Simulation summary

Formula  Symmetry  Method  Remark  Energy of the lowest-lying plasmon mode for the most conducting or the mean polarization [eV]
Sc8Sb2TeSeI8  P2/m  r2SCAN, for the best-conducting or the mean polarisation  above a zero of ε1 at 1.36 eV that is too damped to count  16.50